amorphous In-Ga oxide (In:Ga = 1:1), O atom (bonded to 3 Ga; 2.81 Å from the defect) at interstitial H (charge -1; as a hydroxyl; nearest metals Ga at 2.5 Å, In at 2.7 Å, Ga at 2.8 Å, In at 3.1 Å and Ga at 3.3 Å) by DFT (r2SCAN) (remark: such values missed their lab check; a learned potential made the glass; it may ionize in a larger cell; metals trap two of the electrons, and in HSE06 such forms are almost never as stable as charge +1; includes a lasting rearrangement of the glass) -> ¹⁷O NMR quadrupolar coupling parameter C_Q 6.52 MHz, quadrupolar asymmetry 0.08